Sn4SiGe3 (Cm), +0.5% uniaxial strain along [001] / DFT (r2SCAN) / lowest zone-center optical phonon frequency (negative if imaginary): 41.54 cm^-1
orthorhombic Al3GaInP5 (No. 44) / MACE-MPA-0+D3(BJ) (machine-learned potential) / lowest zone-center optical phonon frequency (negative if imaginary): 64.33 cm^-1